First-principles data

Crystal; System; Theory; Remark; Result
amorphous GaZnO_x (Ga/Zn = 5/1); Ga atom (bonded to 4 O at 1.84 to 1.87 Å) (the higher in coupling of 2 such), defect-free, melt-quenched sample 2; DFT (r2SCAN); "such values missed their lab check; a learned potential made the glass"; "nuclear quadrupole coupling constant C_Q of ⁷¹Ga 13.3 MHz; ηQ 0.09"
amorphous InGaZnO4 quenched at 270 K/ps; "Ga atom (bonded to 4 O; 2.63 Å from the defect) at interstitial H (charge +1; as a hydroxyl; nearest metals Zn at 2.4 Å, Zn at 2.5 Å, Ga at 2.6 Å, In at 2.8 Å and Zn at 2.8 Å)"; LAK on r2SCAN geometries; "such values missed their lab check; a learned potential made the glass; includes a lasting rearrangement of the glass"; nuclear quadrupole coupling constant C_Q of ⁷¹Ga -12.7 MHz
amorphous InGaZnO_x (In/Ga/Zn molar ratio 1/4/1); "Ga atom (bonded to 4 O; to 5 O without the defect; 1.72 Å from the defect) at an O vacancy (charge 0; the missing O was bonded to 1 In and 2 Ga; nearest metals Ga at 1.6 Å, Ga at 1.7 Å, In at 2.0 Å, Ga at 3.0 Å and Ga at 3.3 Å)"; LAK on r2SCAN geometries; "such values missed their lab check; a learned potential made the glass"; nuclear quadrupole coupling constant C_Q of ⁷¹Ga -8.4 MHz
non-crystalline Ga2O3; "Ga atom (bonded to 6 O; 3.88 Å from the defect) at an O vacancy holding one H (charge -1; as H on metal; the missing O was bonded to 3 Ga; nearest metals Ga at 1.6 Å, Ga at 1.6 Å, Ga at 2.1 Å, Ga at 3.3 Å and Ga at 3.4 Å)"; LAK on r2SCAN geometries; "such values missed their lab check; a learned potential made the glass; metals trap two of the electrons, and in HSE06 such forms are almost never as stable as charge +1"; nuclear quadrupole coupling constant C_Q of ⁷¹Ga -12.8 MHz
amorphous InGaZnO_x (In/Ga/Zn molar ratio 1/3/2); "Ga atom (bonded to 4 O; 3.05 Å from the defect) at an O vacancy holding two H (charge +2; as one H on metal and a hydroxyl; the missing O was bonded to 1 Ga and 3 Zn; nearest metals Ga at 1.7 Å, Zn at 2.1 Å, Zn at 2.2 Å, Zn at 2.7 Å and Ga at 3.0 Å)"; LAK on r2SCAN geometries; "such values missed their lab check; a learned potential made the glass; includes a lasting rearrangement of the glass"; nuclear quadrupole coupling constant C_Q of ⁷¹Ga 8.5 MHz
amorphous InGaZnO_x (In/Ga/Zn molar ratio 3/2/1); Ga atom (bonded to 5 O at 1.81 to 2.01 Å), defect-free, melt-quenched sample 1; r2SCAN with semicore states; "such values missed their lab check; a learned potential made the glass; the sign means little, as η is near 1"; nuclear quadrupole coupling constant C_Q of ⁷¹Ga 24.8 MHz
amorphous InGaZnO_x (In/Ga/Zn molar ratio 4/1/1); Ga atom (bonded to 5 O at 1.93 to 2.00 Å), defect-free, melt-quenched sample 1; LAK on r2SCAN geometries; "such values missed their lab check; a learned potential made the glass"; nuclear quadrupole coupling constant C_Q of ⁷¹Ga 26.6 MHz
amorphous GaZnO_x (Ga/Zn = 2/1); "Ga atom (with a share of the trapped electrons; neighbours O at 1.88, 1.89 and 1.92 Å; nearest metal Ga at 2.59 Å; 1.58 Å from the defect) at an O vacancy (charge 0; the missing O was bonded to 2 Ga and 2 Zn; nearest metals Ga at 1.4 Å, Ga at 1.6 Å, Zn at 2.1 Å, Zn at 2.6 Å and Ga at 3.4 Å)"; DFT (r2SCAN); "such values missed their lab check; a learned potential made the glass"; "nuclear quadrupole coupling constant C_Q of ⁷¹Ga -19.8 MHz; ηQ 0.70"
amorphous InGaZnO_x (In/Ga/Zn molar ratio 1/2/1); Ga atom (bonded to 5 O at 1.92 to 2.08 Å), defect-free, melt-quenched sample 2; r2SCAN with semicore states; "such values missed their lab check; a learned potential made the glass"; nuclear quadrupole coupling constant C_Q of ⁷¹Ga 14.9 MHz
amorphous In-Ga-Zn oxide (In:Ga:Zn = 2:2:1); Ga atom (bonded to 4 O at 1.83 to 1.86 Å) (the highest in coupling of 3 such), defect-free, quenched sample 8; LAK on r2SCAN geometries; "such values missed their lab check; a learned potential made the glass"; nuclear quadrupole coupling constant C_Q of ⁷¹Ga 11.7 MHz
amorphous GaZnO_x (Ga/Zn = 1/1); Ga atom (bonded to 4 O at 1.76 to 1.96 Å), defect-free, melt-quenched sample 2; DFT (r2SCAN); "such values missed their lab check; a learned potential made the glass"; "nuclear quadrupole coupling constant C_Q of ⁷¹Ga 26.8 MHz; ηQ 0.66"
amorphous InGaO_x (In/Ga = 1/1); "Ga atom (bonded to 4 O; 3.91 Å from the defect) at an O vacancy holding two H (charge +2; as one H on metal and a hydroxyl; the missing O was bonded to 1 In and 2 Ga; nearest metals Ga at 1.8 Å, Ga at 1.9 Å, In at 2.4 Å, Ga at 3.4 Å and In at 3.8 Å)"; DFT (r2SCAN); "such values missed their lab check; a learned potential made the glass"; "nuclear quadrupole coupling constant C_Q of ⁷¹Ga 24.8 MHz; ηQ 0.21"
amorphous InGaO_x (In/Ga = 1/5); "Ga atom (bonded to 4 O; 3.58 Å from the defect) at an O vacancy holding one H (charge -1; as H on metal; the missing O was bonded to 3 Ga; nearest metals Ga at 2.1 Å, Ga at 2.2 Å, Ga at 2.3 Å, Ga at 3.1 Å and Ga at 3.7 Å)"; DFT (r2SCAN); "such values missed their lab check; a learned potential made the glass; metals trap two of the electrons, and in HSE06 such forms are almost never as stable as charge +1; includes a lasting rearrangement of the glass"; "nuclear quadrupole coupling constant C_Q of ⁷¹Ga -21.9 MHz; ηQ 0.60"
amorphous InGaO_x (In/Ga = 1/2); "Ga atom (neighbours O at 1.81, 1.85, 1.89 and 1.92 Å; nearest metal Ga at 3.08 Å; 2.67 Å from the defect) at interstitial H (charge +1; as a hydroxyl; nearest metals Ga at 2.5 Å, Ga at 2.6 Å, In at 2.7 Å, Ga at 2.7 Å and In at 2.9 Å)"; HSE06 on r2SCAN geometries; "such values missed their lab check; a learned potential made the glass; includes a lasting rearrangement of the glass"; "nuclear quadrupole coupling constant C_Q of ⁷¹Ga 15.3 MHz; ηQ 0.52"